DFT results

A surface Zn atom (bonded to 2 F and O, and to Cl of the adsorbate; 1.2 Å below the adsorbate-free surface's top heavy atom) beside reacted SiMe3Cl (split into C3H9Si (on F) and Cl (on Zn)) on fluorinated ZnO(10-10) (wurtzite) with F at 11.9 per nm² (0.75 nm⁻² coverage) was studied in PBEsol ΔSCF on r2SCAN+rVV10 geometries (remark: its lab check passed, but had no case like this; the surface is metastable, as it has a lower form; other products may be lower), where its Zn 2p3/2 chemical shift referenced to the substrate's own Zn 2p3/2 line equals 0.68 eV.